First-principles data

compound	space group	theory	result
Cs16SF15(110) surface	Fm-3m	DFT-r2SCAN	IP 4.2 eV
Sr3Pd2P3	Cmcm	DFT-r2SCAN	volume per atom 23 Å³/atom
ZnGa2SiSb4(102) surface	I-42m	r²SCAN+rVV10	E_vac − E_CBM (semilocal DFT) 4.04 eV; ionisation potential from a semi-local functional 4.70 eV
Cs2Te2	P63/mmc	r²SCAN+rVV10	formation energy -1.1 eV per atom